Calculated properties

MoRh (P4/mmm, #123), biaxial ε∥ = -2.4%, (001) plane by PET-OMat-S (machine-learned potential) -> volume 14.3 A^3/atom
NaMnAsO4 (I-4, #82) by MVS -> CBM effective mass 0.45 m₀
Li6UO6 (R-3m), +3% biaxial strain in the (0001) plane, other dimensions held by r²SCAN (remark: without LO-TO splitting) -> highest optical phonon frequency at Γ 693 1/cm
Ta2Co2Ag (P4/mbm, #127) by vdW-DF3-opt2 -> N(E) within ~0.2 eV of EF 0.817 states/eV per atom
GeF4 (C2/c, #15) by rVV10 (remark: doubtful) -> direction-averaged hole mass mh (harmonic mean) 8.375 m₀
CsReCl6 (R-3m) by LDA -> N(E) within ~0.2 eV of EF 0.659 states/eV per atom, spin polarisation near the Fermi level 95.10 %, largest single-site spin moment (m_max) 1.441 μ_B
Ga2B2N3P (P3m1, #156) by rev-vdW-DF2 -> enthalpy of formation -0.46 eV/atom
Y2TaN3O (Immm, #71) by HSE -> volume 13.5 A^3/atom
3R-WS2 by HSE06+D3 -> a-axis lattice constant 3.144 Å, cell length c 18.93 Å, density 7.622 g/cc, avg. NN distance rNN 2.391 Å, minimum distance from S to its nearest neighbors 2.391 Å, distance from S to its farthest first-shell neighbor 2.391 Å [lab value: a = 3.162, c = 18.5 Å (rhombohedral), density 7.73 g/cm³ (3R)]
Mg4Pt2GaSn (P-6m2, #187), -0.5% uniaxial strain parallel to [1-100] by r²SCAN -> N(E) within ~0.2 eV of EF 0.163 states/eV per atom, elastic strain energy 0.183 meV per atom, axial stress under uniaxial loading (tensile positive) -0.654 GPa
WMo6 (I4/mmm) by GGA-PBEsol -> volume 15.4 A^3/atom
AuInSTe (R3m, #160) by optB88-vdW -> calculated bandgap 0.00 eV
CaOF (C2/m, #12), biaxial ε∥ = +2.4%, (001) plane by HSE -> distance from Ca to its farthest first-shell neighbor 2.470 Å, lattice strain perpendicular to the (001) planes -2.263 %
Cd2SnSe3S (Cm, #8), +2.4% uniaxial strain parallel to [001] by PBEsol+D3(BJ) -> calculated bandgap 1.24 eV
Ag2TlNbO4 (I-42m) by GW (G0W0@PBEsol) -> calculated bandgap 3.21 eV
ZnAl2O4 spinel (Fd-3m, #227), +1% uniaxial deformation along [110], cell otherwise fixed by WC -> calculated bandgap 3.87 eV